DFT results

ordered CaTe$_{0.75}$Se$_{0.25}$ [No. 221] by DFT (PBEsol) → lowest optical phonon at the zone centre (negative if imaginary) 55.45 cm⁻¹, mean electronic relative permittivity 6.706, long-wavelength refractive index (mean over directions) 2.590, birefringence (extraordinary less ordinary index) 0.000
rutile hafnium oxide by DFT-LDA → lowest optical phonon at the zone centre (negative if imaginary) 97.72 cm⁻¹
Cd5Se2Te3 [I-4m2] by Stillinger-Weber (force field) → lowest optical phonon at the zone centre (negative if imaginary) 43.63 cm⁻¹
ordered InP$_{0.5}$As$_{0.5}$ [No. 115], +2% [001] uniaxial strain, lateral dimensions fixed by DFT-LDA → lowest optical phonon at the zone centre (negative if imaginary) 58.67 cm⁻¹
4H-SiC [P63mc], +2.25% biaxial strain in the (0001) plane by PET-OMat-S (machine-learned potential) → lowest optical phonon at the zone centre (negative if imaginary) 192.1 cm⁻¹
zirconia (ZrO$_2$) [No. 137], (001) plane strained biaxially by +1.2% by optB88-vdW → lowest optical phonon at the zone centre (negative if imaginary) 72.20 cm⁻¹
LuAlP2 [P3m1], on the lattice of ScAlP2 by PET-OMAD-S (machine-learned potential) → lowest optical phonon at the zone centre (negative if imaginary) 34.72 cm⁻¹
diamond (carbon), uniaxially strained by -0.5% along [110] by DFT (PBEsol) → lowest optical phonon at the zone centre (negative if imaginary) 1306 cm⁻¹, mean electronic relative permittivity 5.867, long-wavelength refractive index (mean over directions) 2.422; vs lab value: unstrained C (diamond, Fd-3m): electronic permittivity = 5.7 (from n squared), refractive index = 2.42 (at 514.5 nm)
Si$_3$Sb$_4$ [No. 159] by PET-OMat-S (machine-learned potential) → lowest optical phonon at the zone centre (negative if imaginary) 37.50 cm⁻¹
TaRu2Co [P4/mmm] by DFT (PBE) → lowest optical phonon at the zone centre (negative if imaginary) 119.1 cm⁻¹
ordered AlP$_{0.5}$As$_{0.5}$ [No. 156] by DFT (PBE) → lowest optical phonon at the zone centre (negative if imaginary) 62.60 cm⁻¹, mean electronic relative permittivity 8.819, long-wavelength refractive index (mean over directions) 2.970
NaZnHI$_2$ [No. 47] by SevenNet-0 (machine-learned potential) → lowest optical phonon at the zone centre (negative if imaginary) -64.49 cm⁻¹
GeSi3 [R3m], +1.5% biaxial strain in the (0001) plane, other dimensions held by GFN1-xTB (tight binding) → lowest optical phonon at the zone centre (negative if imaginary) 81.75 cm⁻¹
TaVSi$_2$ [No. 166] by MACE-MPA-0 (machine-learned potential) → lowest optical phonon at the zone centre (negative if imaginary) 149.2 cm⁻¹
CuCo$_7$ [No. 123] by MACE-MPA-0 (machine-learned potential) → lowest optical phonon at the zone centre (negative if imaginary) 83.67 cm⁻¹
chalcopyrite silver indium sulfide [No. 122], -3% (110) biaxial strain, out-of-plane dimension fixed by SevenNet-l3i5 (machine-learned potential) → lowest optical phonon at the zone centre (negative if imaginary) 23.51 cm⁻¹
β-molybdenum digermanide, +1% (001) biaxial strain, out-of-plane dimension fixed by PET-OMat-S (machine-learned potential) → lowest optical phonon at the zone centre (negative if imaginary) 162.7 cm⁻¹
Fe$_3$Sn [No. 225] by DFT (PBEsol) → lowest optical phonon at the zone centre (negative if imaginary) 177.9 cm⁻¹
Ba$_8$P$_4$OH$_2$ [No. 139] by MACE-MPA-0 (machine-learned potential) → lowest optical phonon at the zone centre (negative if imaginary) -132.1 cm⁻¹
GaAl$_2$PAs$_2$ [No. 119], (001) plane strained biaxially by +2% by PBE+D3(BJ) → lowest optical phonon at the zone centre (negative if imaginary) 80.78 cm⁻¹
ordered In$_{0.5}$Al$_{0.5}$GaO$_3$ [No. 8] by SevenNet-l3i5 (machine-learned potential) → lowest optical phonon at the zone centre (negative if imaginary) 88.23 cm⁻¹
Hg2SbBr [P3m1] by MACE-MPA-0 (machine-learned potential) → lowest optical phonon at the zone centre (negative if imaginary) 23.60 cm⁻¹
Al$_2$NP [No. 156] by PET-OMAD-S+D3(BJ) (machine-learned potential) → lowest optical phonon at the zone centre (negative if imaginary) 82.51 cm⁻¹
Ge2Si [C2/m], +1% biaxial strain in the (001) plane, other dimensions held by GFN1-xTB (tight binding) → lowest optical phonon at the zone centre (negative if imaginary) 73.45 cm⁻¹